[r2SCAN+rVV10] ZrBe2 (space group P6/mmm), (0001) surface: γ_surf = 2.43 J m-2
[DFT-r2SCAN] PbTiO3 (space group Amm2), (102) surface: γ_surf = 0.95 J m-2